Computed values

Calculations on a Si atom (bonded to 4 Si at 2.35 to 2.57 Å; 2.1 Å from the defect's centre; 7.7 Å into the Si from the interface) at a Si vacancy (charge -2; 8.8 Å into the Si from the interface) in a stack of SiO2 on Si(001) (model 3) with PBEsol ΔSCF on HSE06 geometries (remark: atoms' shifts narrowly missed their lab check; one small model of the interface; the carrier is trapped on other atoms nearby; the frozen core made Si's shifts 12% too large in test molecules) yield a Si 2p binding energy shift with respect to the average in the interior of defect-free silicon of -0.76 eV, a Si 2p initial-state shift with respect to the average binding energy in the interior of the silicon without the defect of -0.61 eV and a final-state contribution to the Si 2p core-level shift relative to the mean line inside defect-free Si of -0.15 eV.